Calculated properties

crystal & case & theory & remark & ΔE‡ from the separately adsorbed reactants [eV] \\
\hline
the reaction BF* + H* → HF* + B* on Mo(111) & - & r²SCAN+rVV10//rev-vdW-DF2 & the same calculation in rev-vdW-DF2 missed its lab check; only an estimate, as no saddle converged & 1.62 \\
reaction Ru(CH2CHCH2)2(cod)* + O* → Ru(CH2CHCH2)(CH2CHCH)(cod)* + OH* on Ru(0001) & cod: 1,5-cyclooctadiene & r²SCAN+rVV10//rev-vdW-DF2 & the same calculation in rev-vdW-DF2 missed its lab check; a lower path, on which other bonds change too, may exist & 1.33 \\
*CH₃C(O)CHCCHC + *O → *CH₂C(O)CHCCHC + *OH on Ir(111) & - & RPBE//rev-vdW-DF2 & the barrier may be too low, as DFT didn't follow the whole path & 1.25 \\
the reaction Rh(cod)* + O* → Rh* + cyclo[CH(O)CH2CH2CHCHCH2CH2CH]* on Rh(211) & cod: 1,5-cyclooctadiene & optB88-vdW//rev-vdW-DF2 & the same calculation in rev-vdW-DF2 missed its lab check; the saddle has no imaginary mode on a rigid slab; the saddle is only one stage's, and another may be higher; DFT didn't follow the whole path & 2.67 \\